DFT results

Within r²SCAN, MnTi in Pm-3m (transition: Curie) is found to have an energy of the spin-disordered state relative to the magnetically ordered state of 106 meV per spin, a ratio of spin-disordered to spin-ordered local moment magnitude of 93 % and a P(spin-disordered) − P(spin-ordered) of -1.0 GPa.